Within HSE06, a nearest-neighbor Mg_Zr–H_i pair in m-zirconium dioxide (charge 0, spin 1/2, about C1 symmetry, nucleus: Zr with 7 O at 2.08 to 2.19 Å, 2.08 Å from the atom with the most spin) (remark: this charge is never the stable one; the isotropic part lacks core polarization) is found to have an axial ⁹¹Zr hyperfine coupling b (A∥ = a + 2b) of -0.59 MHz.

Within DD-PBE0 on HSE06 geometries, a nearest-neighbor La_Zr–Ti_Hf pair in HZO (Pc) (polar orthorhombic phase, Hf and Zr in alternate (001) planes, charge -2, spin 1/2, about C1 symmetry, nucleus: Zr with 7 O at 2.05 to 2.26 Å, 3.47 Å from the atom with the most spin) (remark: hardly checked against measurements for such a metal; the isotropic part lacks core polarization) is found to have an axial ⁹¹Zr hyperfine coupling b (A∥ = a + 2b) of -0.23 MHz.